First-principles data

[PBEsol] anatase (titanium(IV) oxide), under 12 GPa pressure: static ε_r = 40.5; vs measured: TiO2 (anatase, I41/amd) at ambient pressure: static permittivity 31